First-principles data

*CH3OH → *CH3O + *H on Mo(110) predosed with chlorine to 8.9 atoms nm⁻² (slab cell with a surface area of 1.12 nm²) was studied in RPBE//rev-vdW-DF2 (remark: not checked against measurements; the layer rearranges into a higher form than its reference, and a lower one may exist), where its ΔE of reaction with adsorbates at infinite separation equals 0.36 eV. Within optB88-vdW//rev-vdW-DF2, the gas–solid reaction PtF6(g) + 3/2 Si2H6(g) → Pt(s) + 3 SiF2(g) + 9/2 H2(g), written per PtF6 molecule (remark: this method missed its lab check, putting depositions too far uphill) is found to have a reaction energy without zero-point or thermal corrections of -12.04 eV, a reaction Gibbs energy at 200 °C with all gaseous species at partial pressures of 1 bar of -15.44 eV, a reaction Gibbs energy at 300 °C with all gaseous species at partial pressures of 1 bar of -16.09 eV and a reaction Gibbs energy at 400 °C with all gaseous species at partial pressures of 1 bar of -16.73 eV. Within HSE, Ca on La's site in hexagonal La2O3 (space group P-3m1) (remark: this charge state isn't settled) is found to have a d_min(Ca–O), q = +2 of 2.33 Å and a Ca displacement from the ideal lattice site, charge state +2 of 0.44 Å. A nearest-neighbor Cu_{i}–S_{O} pair in baddeleyite-type hafnium(IV) oxide (charge +2, spin 1/2, on the O site with 3 Hf at a mean 2.08 Å, about C1 symmetry, nucleus: Cu with 3 O at 1.91 to 1.95 Å, 1 S at 2.25 Å and 2 Hf at 2.60 to 2.61 Å, part of the defect and with the most spin) was studied in PBEsol on HSE06 geometries, where its Voronoi spin population of the atom equals 0.436 electrons. an O vacancy with 2 H atoms added near the interface between Al2O3 and Al0.25Ga0.75N(0001) (interface 1 between Al0.25Ga0.75N (Ga face, (0001)) and amorphous Al2O3, 0.8 Å into the Al2O3) was studied in HSE (remark: one site in one model; this method missed its lab check), where its trap energy E_T − E_V for the +2/0 transition, with respect to the Al0.25Ga0.75N valence band equals 2.47 eV. Within r2SCAN with a full core hole, an O atom (neighbours Ga at 1.97 Å (which has 5 O), In at 2.24 Å (4 O), In at 2.24 Å (6 O), In at 2.28 Å (5 O); 2.61 Å from the defect) at an O vacancy (charge 0; the missing O was bonded to 3 In and 1 Ga; nearest metals In at 1.7 Å, In at 2.0 Å, Ga at 2.4 Å, In at 2.7 Å and In at 3.6 Å) in amorphous InGaO_x (In/Ga = 3/1) (remark: such values missed their lab check; a learned potential made the glass) is found to have a ΔE_onset (O K-edge XAS, relative to the same atom without the defect) of -0.19 eV and a defect-induced shift of the same atom's O K-edge absorption centroid of 0.07 eV. Within HSE06 on r2SCAN geometries, an O atom (bonded to 1 In and 2 Ga; 3.82 Å from the defect) at interstitial H (charge -1; as H on metal; nearest metals Ga at 1.5 Å, Ga at 2.3 Å, Ga at 2.9 Å, Ga at 3.3 Å and In at 3.4 Å) in amorphous In-Ga oxide (In:Ga = 1:5) (remark: such values missed their lab check; a learned potential made the glass; usually not the lowest form at this charge) is found to have a ¹⁷O quadrupolar coupling constant C_Q of 6.20 MHz. Within rev-vdW-DF2//r2SCAN+rVV10, the reaction O-H* + AlCl3 → O-AlCl2* + HCl (first ligand exchange) on hydroxylated β-Ga2O3(010), with 5.8 terminal OH and 5.8 bridging OH per nm² (1.37 nm² cell) (remark: not checked against measurements) is found to have an adsorption energy before reaction (negative if bound) of -2.15 eV, an overall reaction energy, from separated reactants to separated products of -1.44 eV, a reaction energy at the most stable site found, from separated reactants to separated products of -2.19 eV, a reaction energy ΔE, separated reactants → adsorbed products (before desorption) of -1.91 eV and an E_des (product) of 0.47 eV. A surface As atom (bonded to 3 In, and to Mo of the adsorbate; 0.4 Å below the adsorbate-free surface's top heavy atom) beside the adsorbed product of the step MoO2Cl2 → MoO2Cl* + Cl* on pristine InAs (110) facet (surface coverage 0.64 nm⁻²) was studied in PBEsol ΔSCF on r2SCAN+rVV10 geometries (remark: its lab check passed, but had no case like this; the product may have lower forms), where its As 3d5/2 binding energy shift relative to the substrate peak equals 0.48 eV. a 5-atom Al cluster on the bare TiC(100) surface (unreacted on the surface) was studied in RPBE (remark: the same calculation in r2SCAN+rVV10 missed its lab check; a larger cell may hold a lower, longer shape), where its energy difference between heaped or upright and flat-lying structures (former minus latter) equals 0.65 eV. Within harmonic transition-state theory on optB88-vdW//rev-vdW-DF2, N(CH3)2(a) → CH3NCH2(a) + H(a) on Si-terminated NbSi2(10-12) predosed to a coverage of 5.9 C atoms/nm² (slab cell with a surface area of 1.53 nm²) (remark: the same calculation in rev-vdW-DF2 missed its lab check on clean surfaces' barriers; the surface itself rearranges; the layer rearranges into a lower form than its reference; the layer has a lower arrangement that the search missed; counts from the reactant's rearranged layer; the top may be too high, as its layer is in a higher form than the reactant's; the search may have missed a lower arrangement of the layer; the layer is metastable; a lower path, on which other bonds change too, may exist; the barrier may be too low, as DFT didn't follow the whole path) is found to have a log10 of the forward rate coefficient in s⁻¹ at 200 °C of -1.0, a log10 of the forward rate coefficient in s⁻¹ at 300 °C of 1.3 and a log10 of the forward rate coefficient in s⁻¹ at 400 °C of 2.9. Al_Si at the (114)[1-10] symmetric tilt grain boundary in C11b MoSi2 (one impurity atom per 0.81 nm²) was studied in GGA-PBEsol (remark: not checked against measurements; the fracture surfaces are metastable), where its Rice-Wang embrittlement energy per solute atom, signed negative for embrittlers and positive for cohesion enhancers, solute not redistributed after cleavage equals 0.17 eV. lanthanum copper silicide (LaCu2Si2) (space group I4/mmm) (monocrystalline with (110) top facet, current flow in the plane of that facet and normal to [1-11], zero surface specularity) was studied in r2SCAN + a Boltzmann size-effect model (remark: not checked against measurements; its bulk resistivity comes from a calculation that missed its lab check), where its line resistivity at 295 K (5 nm CD, aspect ratio 1) equals 43.8 μΩ·cm, its line resistivity at 295 K (10 nm CD, aspect ratio 1) equals 28.2 μΩ·cm and its line resistivity at 295 K (20 nm CD, aspect ratio 1) equals 20.2 μΩ·cm. A nearest-neighbor V_{N}–Ge_{Al} pair in wurtzite aluminium nitride (space group P63mc) (charge -1, spin 1/2, about Cs symmetry, nucleus: Al with 4 N at 1.86 to 1.90 Å, 5.27 Å from the atom with the most spin, mean of 2 alike) was studied in HSE (remark: this charge is never the stable one; rough, as it's sensitive to the k-mesh; the isotropic part lacks core polarization), where its ²⁷Al Fermi contact coupling A_iso equals 14.8 MHz and its ²⁷Al anisotropic hyperfine constant b (A∥ = a + 2b) equals 1.55 MHz. the gas-phase ion-pair formation e⁻ + Ti(GeH3)Cl3 → TiCl3⁻ + GeH3⁺ + e⁻ was studied in CCSD(T)//ωB97X-D3(BJ) (remark: not checked against measurements; a large triples correction), where its thermodynamic threshold (T = 0 K) equals 7.80 eV. P absorbed interstitially just under the Sc-terminated ScSi(010) surface (cell axes with c < a < b, P density 1.7 nm⁻², best site 2.15 to 4.3 Å into the slab) was studied in rev-vdW-DF2, where its vertical offset of P above the highest atoms of the clean substrate equals -3.32 Å, its d_min(P–Si) equals 2.33 Å, its d_min(P–Sc) equals 2.38 Å and its Bader net atomic charge Q(P) equals -1.59 e. Within r²SCAN, a Zn atom (bonded to 4 O; 3.73 Å from the defect) at interstitial H (charge -1; as H on metal; nearest metals Zn at 1.6 Å, Zn at 1.7 Å, In at 3.0 Å, Zn at 3.0 Å and In at 3.1 Å) in amorphous InZnO_x (In/Zn = 1/3) (remark: such values missed their lab check; a learned potential made the glass; the structure isn't a minimum in HSE06; usually not the lowest form at this charge) is found to have a ⁶⁷Zn NMR quadrupolar coupling parameter C_Q of 22.7 MHz and an asymmetry parameter η of the electric field gradient tensor of 0.67. Sn diffusing interstitially in zinc-blende indium monophosphide (path: the lowest for long-range travel, charge 0) was studied in HSE (remark: a rival form or path lies close; the same calculation in r2SCAN missed its lab check), where its migration volume ΔV_m = ∂E_m/∂P equals -0.1 Å³, its dE_m/dε for in-plane biaxial strain, (001) plane (ε > 0 in tension, min. over orientations) equals -40 meV/%, its maximum ∂E_m/∂ε_biax over orientations, (001) plane, tensile strain positive equals 21 meV/%, its min. dE_m/dε over orientations (uniaxial stress ∥ [110], tensile ε > 0) equals -38 meV/% and its maximum strain derivative of the migration barrier over orientations, uniaxial stress along [110] (tensile strain positive) equals 10 meV/%. the fourth intermediate in the aqueous cleavage of the Si-O bond of SiF3-OSiH3 (a cluster model of SiO2) by H3PO4 (2 further explicit waters, etchant at 1 mol/L, associative path; at this point: adduct) was studied in B3LYP-D4/C-PCM, where its distance between the central Si and the leaving O equals 1.944 Å. the protonolysis reaction MoBr4(g) + HCOOH(g) → Mo(HCOO)Br3(g) + HBr(g) was studied in PBE0-D3(BJ)//ωB97X-D3(BJ) (remark: the same calculation in ωB97M-V missed its lab check on activation energies), where its enthalpic barrier at 298 K from infinitely separated reactants along the triplet reaction path equals 37.4 kJ/mol. Within r2SCAN+rVV10 with HSE06 band edges, the Au_{Bi} defect in paraguanajuatite (dibismuth triselenide) (remark: spin-orbit coupling matters here, and is left out; less sure for a partly filled d or f shell; a charge may not be stable; this method missed its lab check) is found to have a transition level (2+/0) above E_v of 0.22 eV and a transition level (2+/0) below E_c of 0.59 eV. gaseous YPhCl2 (name: dichloro(phenyl)yttrium) was studied in PBE0-D3(BJ)//ωB97X-D3(BJ) (remark: not checked against measurements), where its vertical ionisation energy (VIE) equals 9.10 eV, its AIE (cation rearranges) equals 7.70 eV, its E(neutral) − E(anion) with both at the neutral equilibrium geometry equals 1.00 eV, its adiabatic EA with rearrangement of the anion equals 1.29 eV and its vertical electron detachment energy of the rearranged anion equals 1.49 eV. Within rev-vdW-DF2//r2SCAN+rVV10, a hydroxyl-terminated MgO(111) slab with 13.1 bridging OH per nm², modified by substituting Br for 1.1 OH per nm² (0.92 nm² slab cell) is found to have a ΔE_vac vs. the unmodified surface (referenced to the potential deep in the slab) of 1.32 eV. Within B3LYP-D4/C-PCM, the fourth transition state in the aqueous cleavage of the Si-N bond of Si(NHSiH3)F2-NHSiH3 (a cluster model of silicon nitride) by H2F3⁻ (3 further explicit waters, etchant at 1 mol/L, associative path; at this point: 2 H transfers) is found to have a distance between the central Si and the leaving N of 1.854 Å and an imaginary frequency magnitude of 658 1/cm.